Computed values

With PBEsol, we obtain for tetragonal YSc2InN4 (I4/mmm) a Hill-averaged shear modulus G_H of 122.2 GPa, a Young's modulus E in the Hill approximation of 301.8 GPa, an elastic modulus C11 of 341.5 GPa, an elastic modulus C12 of 100.5 GPa and an elastic modulus C13 of 120.3 GPa. With r2SCAN, we obtain for monoclinic Na2LaBiTe3S (Pm) a formation energy from the elements of -1.24 eV/atom. With PBEsol, we obtain for BiFeB2O6 (R-3) (remark: not the ground state) a compression modulus of 152 GPa. Calculations on Ge3Si2C (P3m1) with PET-OMat-S (machine-learned potential) yield a compression modulus of 82 GPa.